{"compound": "LiFeAl₂O₆", "space_group": "C2/m", "method": "HSE06", "remark": "not the ground state", "calculated bandgap energy [eV]": 2.67}
{"compound": "Y₂IrNi", "space_group": "Amm2", "system": "(0 1 0) surface plane, 11.6 Å film", "method": "PBEsol", "calculated bandgap energy [eV]": 0.00}